Calculated properties

According to r²SCAN+rVV10, the ruthenium(0001) (P63/mmc)/niobium diselenide (0001) (P63/mmc) interface has an ideal work of separation (W_sep) of 1.97 J/m², a shortest interatomic distance across the interface of 2.44 Å and a contact potential across the interface of -0.552 eV.
According to r²SCAN+rVV10, the platinum(110) (Fm-3m)/Pt3Ge2(101) (Pnma) interface, coincidence cell 3 has an ideal work of separation (W_sep) of 3.44 J/m², a shortest interatomic distance across the interface of 2.30 Å and a contact potential across the interface of 0.546 eV.
At the r²SCAN+rVV10 level, P4/nmm PrOI(001) on P4mm BaTiO3(100) shows an ideal work of separation (W_sep) of 0.411 J/m², a shortest interatomic distance across the interface of 3.15 Å and an interfacial dipole shift of -0.952 eV.
At the r²SCAN+rVV10 level, Pbcn Mo2C(010) on P63/mmc Ru(0001) shows an ideal work of separation (W_sep) of 5.04 J/m² and a shortest interatomic distance across the interface of 2.06 Å.
According to r²SCAN+rVV10, the YCo5(11-21) (P6/mmm)/cobalt monosilicide (100) (P213) interface has an ideal work of separation (W_sep) of 4.22 J/m², a shortest interatomic distance across the interface of 2.23 Å and a contact potential across the interface of -0.589 eV.
At the r²SCAN+rVV10 level, the sodium(100) (Im-3m)/rhodium(100) (Fm-3m) interface shows an ideal work of separation (W_sep) of 1.95 J/m², a shortest interatomic distance across the interface of 2.84 Å and a contact potential across the interface of -2.48 eV.
At the r²SCAN+rVV10 level, the TiGa3(001) (I4/mmm)/Ta3AlC2(0001) (P63/mmc) interface shows an ideal work of separation (W_sep) of 4.64 J/m², a shortest interatomic distance across the interface of 2.64 Å and a contact potential across the interface of -0.670 eV.
At the r²SCAN+rVV10 level, the carbon(0001) (P63/mmc)/rhodium trifluoride (0001) (R-3c) interface (remark: this method failed a lab check: work of separation) shows an ideal work of separation (W_sep) of 0.592 J/m².
At the r²SCAN+rVV10 level, the Ni5Ge3(100) (C2)/yttrium monoselenide (100) (Fm-3m) interface shows an ideal work of separation (W_sep) of 2.15 J/m², a shortest interatomic distance across the interface of 2.39 Å and a contact potential across the interface of 2.12 eV.
According to r²SCAN+rVV10, P4/nmm LaSF(001) on I4mm BaSrTi2O6(110) [perovskite (100)] has an ideal work of separation (W_sep) of 0.960 J/m², a shortest interatomic distance across the interface of 2.57 Å and an interfacial dipole shift of -0.304 eV.
At the r²SCAN+rVV10 level, the Zr2InN(0001) (P63/mmc)/ruthenium(0001) (P63/mmc) interface shows an ideal work of separation (W_sep) of 5.42 J/m², a shortest interatomic distance across the interface of 2.55 Å and a contact potential across the interface of -0.610 eV.
According to r²SCAN+rVV10, the zirconia(100) (P42/nmc)/YNiBi(110) (F-43m) interface has an ideal work of separation (W_sep) of 1.87 J/m², a shortest interatomic distance across the interface of 2.05 Å and an interfacial dipole shift of -1.36 eV.